DFT results

formula  space group  theory  shortest distance between two atoms [Å]
Pb3Cd2Se5  C2/m  DFT-r2SCAN  2.767
TiAl4  C2/m  DFT-PBE  2.661
thortveitite-type cadmium pyroarsenate  -  DFT-PBEsol  1.696
YTaO4  P21/c  DFT-PBE  1.925
InAl2GaAs3Sb  Cm  DFT-r2SCAN  2.453
YNbO4  P21  DFT-PBEsol  1.920
ordered Sn0.5Ge0.5S  Cm  DFT (LDA)  2.589
ordered In0.4Ga0.2Al0.4As  Cm  DFT-PBEsol  2.448
CdZnSe2  Cm  DFT-PBEsol  2.428
double perovskite LiLa2TaO6  -  DFT-PBEsol  1.985
CuAl3  C2/m  DFT-PBEsol  2.632
Cu3AlIn2O6  C2/m  DFT-PBEsol  1.828